First-principles data

compound & space group & method & result \\
\hline
ScTaO4 & P21/c & MGGAC & hole effective mass (harmonic mean over directions) 2.489 m0 \\
Hf2CN4 & P-3m1 & LDA & hole effective mass (harmonic mean over directions) 1.566 m0; G$_{H}$ 30.20 GPa; Young's modulus (Voigt–Reuss–Hill average) 86.11 GPa; c$_{11}$ 255.2 GPa; c$_{12}$ 175.9 GPa \\
PbFCl-type LaSeF & P4/nmm & rev-vdW-DF2 & hole effective mass (harmonic mean over directions) 0.446 m0 \\
BaFeSeO6 & P312, trigonal & PBEsol+U & hole effective mass (harmonic mean over directions) 2.321 m0; largest local spin magnetic moment μ$_{spin}$ 2.090 μB \\